| crystal | space group | case | theory | result |
|---|---|---|---|---|
| Sb2Se2Te | R-3m | +1.5% shear strain between [11-20] and [0001] | r²SCAN+D3(BJ) | energy relative to the unstrained cell 0.441 meV/atom; shear stress 0.336 GPa |
| Ca5Se4Te | I4/m | (001)-plane biaxial strain: -3% | WC | energy relative to the unstrained cell 21.09 meV/atom; mean in-plane stress, positive in tension -4.535 GPa |
| hexagonal lanthanum(III) oxide | - | shear strain of +5.4% between the [1-100] and [0001] directions | PET-MAD-S 1.6 (machine-learned potential) | energy relative to the unstrained cell 7.939 meV/atom; shear stress 2.958 GPa |
| Ba2InO3Br | P4/nmm | (001)-plane biaxial strain: -1% | PBEsol+D3(BJ) | energy relative to the unstrained cell 2.012 meV/atom; mean in-plane stress, positive in tension -1.702 GPa |
| SnHfO3 | R3m | -3% biaxial strain in the (0001) plane | LAK | energy relative to the unstrained cell 27.12 meV/atom; mean in-plane stress, positive in tension -9.839 GPa |
| CsCl-type RhIn | Pm-3m | (110)-plane biaxial strain: +1.6% | PET-OMat-S (machine-learned potential) | energy relative to the unstrained cell 5.399 meV/atom; mean in-plane stress, positive in tension 3.050 GPa |
| magnesium telluride | R-3m | -1% axial strain in the [11-20] direction | r²SCAN+D4 | energy relative to the unstrained cell 0.385 meV/atom; uniaxial stress, positive in tension -0.370 GPa |
| chalcopyrite magnesium silicon arsenide | - | (001)-plane biaxial strain: +3% | LDA | energy relative to the unstrained cell 7.631 meV/atom; mean in-plane stress, positive in tension 1.739 GPa |